First-principles data

* MgSrP<sub>3</sub>O<sub>2</sub>N<sub>5</sub> (P2<sub>1</sub>/c), promethium substituting for strontium: HSE06 (remark: 4f levels left out) trap level E<sub>t</sub> − E<sub>v</sub> (+/0) 4.30 eV, trap depth E<sub>c</sub> − E<sub>t</sub> (+/0) 1.31 eV, trap level E<sub>t</sub> − E<sub>v</sub> (2-/3-) 5.50 eV, trap depth E<sub>c</sub> − E<sub>t</sub> (2-/3-) 0.12 eV